Calculations on the (010) surface of TiNiGe (Pnma) (3.8 Å film) with SevenNet-l3i5 (machine-learned potential) yield a surface energy γ of 1.53 J/m².

Calculations on ordered ZnS0.6Se0.4 (C2) with HSEsol yield a theoretical electronic band gap of 2.87 eV.